PBEsol+DMFT run on NbCrN (space group No. 129), vanadium atom occupying a Nb lattice site, x_V = 25% finished: highest long-lived on-site d-electron moment in the paramagnetic (PM) phase = 0.436 μ_B, instantaneous d-shell moment (maximum over sites) = 1.934 μ_B
PBEsol+DMFT run on W₂Cr₂CN₃ (space group No. 187) finished: highest long-lived on-site d-electron moment in the paramagnetic (PM) phase = 0.304 μ_B, instantaneous d-shell moment (maximum over sites) = 1.929 μ_B
PBEsol+DMFT run on LiFeW₂O₈ (space group No. 15), point defect Ti_Fe, on 1 of 4 sublattice sites (remark: not the ground state) finished: highest long-lived on-site d-electron moment in the paramagnetic (PM) phase = 4.706 μ_B, instantaneous d-shell moment (maximum over sites) = 4.737 μ_B
PBEsol+DMFT run on Mn₅Co₆Si (space group No. 71), point defect Si_Mn⁰ (site 1 of 3), 24-site supercell finished: highest long-lived on-site d-electron moment in the paramagnetic (PM) phase = 3.347 μ_B, instantaneous d-shell moment (maximum over sites) = 3.546 μ_B
PBEsol+DMFT run on NbIr (space group No. 123), (101) face, t_film = 4.6 Å finished: highest long-lived on-site d-electron moment in the paramagnetic (PM) phase = 0.111 μ_B, instantaneous d-shell moment (maximum over sites) = 1.742 μ_B, mass enhancement m*/m = 1.098
PBEsol+DMFT run on RuFeIrSi (space group No. 216), (110) face, t_film = 4.2 Å finished: highest long-lived on-site d-electron moment in the paramagnetic (PM) phase = 2.817 μ_B, instantaneous d-shell moment (maximum over sites) = 2.978 μ_B
PBEsol+DMFT run on MnPt₆Ni₅ (space group No. 10) finished: highest long-lived on-site d-electron moment in the paramagnetic (PM) phase = 3.526 μ_B, instantaneous d-shell moment (maximum over sites) = 3.698 μ_B
PBEsol+DMFT run on Co₂AgCu (space group No. 166), (11-20) face, t_film = 3.9 Å finished: highest long-lived on-site d-electron moment in the paramagnetic (PM) phase = 1.668 μ_B, instantaneous d-shell moment (maximum over sites) = 1.865 μ_B, mass enhancement m*/m = 7.206
PBEsol+DMFT run on CoNi (space group No. 187), (11-20) face, t_film = 4.9 Å finished: highest long-lived on-site d-electron moment in the paramagnetic (PM) phase = 1.669 μ_B, instantaneous d-shell moment (maximum over sites) = 1.893 μ_B, mass enhancement m*/m = 3.576
PBEsol+DMFT run on NbMoAl₆ (space group No. 12), point defect Ta_Nb, on 1 of 4 sublattice sites finished: highest long-lived on-site d-electron moment in the paramagnetic (PM) phase = 0.414 μ_B, instantaneous d-shell moment (maximum over sites) = 1.752 μ_B
PBEsol+DMFT run on Cr3Al4 (space group I4/mmm) finished: highest long-lived on-site d-electron moment in the paramagnetic (PM) phase = 1.848 μ_B, instantaneous d-shell moment (maximum over sites) = 2.588 μ_B
PBEsol+DMFT run on Ti₃AlB₄ (space group No. 47), point defect B_Al⁰, 32-site supercell finished: highest long-lived on-site d-electron moment in the paramagnetic (PM) phase = 0.107 μ_B, instantaneous d-shell moment (maximum over sites) = 1.582 μ_B
PBEsol+DMFT run on TiNb₂Cu (space group No. 99), (110) face, t_film = 4.6 Å finished: highest long-lived on-site d-electron moment in the paramagnetic (PM) phase = 0.188 μ_B, instantaneous d-shell moment (maximum over sites) = 1.787 μ_B, mass enhancement m*/m = 1.160
PBEsol+DMFT run on MnIr₂Al₃ (space group No. 123), (110) face, t_film = 8.3 Å finished: highest long-lived on-site d-electron moment in the paramagnetic (PM) phase = 3.664 μ_B, instantaneous d-shell moment (maximum over sites) = 3.778 μ_B
PBEsol+DMFT run on CaCu₃O₄ (space group No. 223) finished: highest long-lived on-site d-electron moment in the paramagnetic (PM) phase = 0.805 μ_B, instantaneous d-shell moment (maximum over sites) = 0.927 μ_B
PBEsol+DMFT run on Ti₃AlN₂ MAX phase finished: highest long-lived on-site d-electron moment in the paramagnetic (PM) phase = 0.122 μ_B, instantaneous d-shell moment (maximum over sites) = 1.536 μ_B